scalar-relativistic LDA gives a single gas-phase pair of neutral Ba and Ta atoms (lowest electronic state found, relative to the separate atoms) (remark: not checked against measurements; lacks spin-orbit coupling, which matters here) a V(r = 1.2 Å) of 129.2 eV, a V(r = 1.3 Å) of 85.45 eV, a V(r = 1.4 Å) of 55.79 eV, a V(r = 1.5 Å) of 36.24 eV, a V(r = 1.6 Å) of 22.98 eV and a V(r = 1.8 Å) of 8.249 eV.
r2SCAN+rVV10 predicts that Si2H6 on clean monoclinic HfO2(-111) (coverage 0.76 per nm², intact) (remark: at best metastable, as a reacted form is lower in r2SCAN+rVV10) has a shortest bond from adsorbate H to surface Hf of 2.06 Å, a shortest bond from adsorbate Si to surface O of 1.72 Å, a maximum adsorption-induced Si–H bond length change of 0.162 Å and a largest change in silicon-silicon bond length on adsorption of 0.061 Å.